Calculated properties

At the PBEsol on r2SCAN geometries level, substitutional rhenium on an molybdenum site in a-MoN (mean across local environments, one per site) (remark: not checked against measurements; a learned potential made the glass; sites were chosen for an easy hop of the host's atom) shows an E$_m$ into a neighbouring V_Mo of 1.37 eV.

At the PBEsol on r2SCAN geometries level, substitutional potassium on an molybdenum site in a-MoN (mean across local environments, one per site) (remark: not checked against measurements; a learned potential made the glass; other atoms move most in some hops; some hops don't start from their lowest state; only 1 site gave a value; sites were chosen for an easy hop of the host's atom) shows an E$_m$ into a neighbouring V_Mo of 0.48 eV.